| Formula | Case | Theory | Remark | Valence band offset relative to the wurtzite phase (anion-aligned) [eV] | ΔCBM vs. wurtzite, anion alignment [eV] |
|---|---|---|---|---|---|
| cubic rocksalt (B1) Zn0.67Mg0.33O doped with gallium on 12.5% of the cation sites, charge-balanced by vacancies on 6.25% of the cation sites | zero pressure, one Zn23Mg16Ga6O48 SQS | HSE06 on r2SCAN+rVV10 geometries | not checked against measurements | 0.14 | 0.60 |
| zinc-blende-type AlN alloyed with Zn and Si at cation fractions of 12.5% and 12.5%, respectively | zero pressure, one Al36Zn6Si6N48 SQS | HSE06 on r2SCAN+rVV10 geometries | not checked against measurements | -0.20 | -0.75 |
| layered hexagonal Al0.67Sc0.33N (layers constrained to be planar) co-doped with 2.08% Mg on the cation sublattice and 2.08% O on the anion sublattice | zero pressure, one Al31Sc16MgN47O SQS | HSE06 on r2SCAN+rVV10 geometries | not checked against measurements | 1.25 | -0.51 |
| layered hexagonal (held flat) Ga0.75Sc0.25N with Lu on 16.7% of the cation sites | stress-free, one quasi-random Ga28Sc12Lu8N48 cell | HSE06 on r2SCAN+rVV10 geometries | not checked against measurements | 0.91 | -0.11 |
| zinc blende AlN doped with 41.7% Lu on the cation sites | zero pressure, one Al28Lu20N48 SQS | HSE06 on r2SCAN+rVV10 geometries | not checked against measurements | -0.03 | -0.36 |
| rocksalt-structured AlN with 8.33% of its cation sites taken by Ca and 4.17% by Ta | zero pressure, one Al42Ca4Ta2N48 SQS | HSE06 on r2SCAN+rVV10 geometries | not checked against measurements | 0.26 | -0.62 |
| planar-constrained hexagonal h-Al0.67Sc0.33N with 8.33% of the cations replaced by Mg and 8.33% by Ti | zero pressure, one Al24Sc16Ti4Mg4N48 SQS | HSE06 on r2SCAN+rVV10 geometries | not checked against measurements | 0.83 | -0.39 |
| zinc-blende-type AlN alloyed with Ca and Ta at cation fractions of 4.17% and 2.08%, respectively | zero pressure, one Al45Ca2TaN48 SQS | HSE06 on r2SCAN+rVV10 geometries | not checked against measurements | 0.56 | -0.46 |
| Al0.75Sc0.25N, layered hexagonal, buckling suppressed by constraint, Ti dopant on 18.8% and compensating V_cation on 6.25% of cation sites | zero pressure, one Al24Sc12Ti9N48 SQS | HSE06 on r2SCAN+rVV10 geometries | not checked against measurements | 0.27 | -0.33 |
| zinc-blende-type GaN alloyed with Mg and Ta at cation fractions of 33.3% and 16.7%, respectively | zero pressure, one Ga24Mg16Ta8N48 SQS | HSE06 on r2SCAN+rVV10 geometries | not checked against measurements | 0.23 | -0.63 |
| zinc-blende GaN co-doped with 2.08% Zn on the cation sublattice and 2.08% O on the anion sublattice | zero pressure, one Ga47ZnN47O SQS | HSE06 on r2SCAN+rVV10 geometries | not checked against measurements | 0.03 | -0.19 |
| planar-constrained hexagonal h-AlN with 8.33% of the cations replaced by Mg and 4.17% by Ta | zero pressure, one Al42Mg4Ta2N48 SQS | HSE06 on r2SCAN+rVV10 geometries | not checked against measurements | 0.97 | -0.35 |